DFT results

Within PBE, orthorhombic LuCoGe₃ (Cmmm) is found to have a max. atomic spin moment m_s of 0.000 μB.

Within r²SCAN+rVV10, tetragonal CsLiCoF₄ (P4/mmm) is found to have a max. atomic spin moment m_s of 2.521 μB.

hexagonal La₁₆Mn₂Al₁₁ (P6̄2m) was studied in PBE, where its max. atomic spin moment m_s equals 3.520 μB.

antiperovskite MgCo₃C was studied in PBEsol, where its max. atomic spin moment m_s equals 0.366 μB.

Within PBEsol, trigonal MnZn₅Te₆ (P3m1) is found to have a max. atomic spin moment m_s of 4.161 μB.

Within PBE, cubic CaVO3 (Pm-3m) (remark: doubtful) is found to have a max. atomic spin moment m_s of 0.308 μB.

Within RPBE, skutterudite BaFe₄Sb₁₂ is found to have a max. atomic spin moment m_s of 0.645 μB.

Within LDA, monoclinic CdMnS₂ (C2/m) (+3% equibiaxial strain in (001)) is found to have a max. atomic spin moment m_s of 4.569 μB.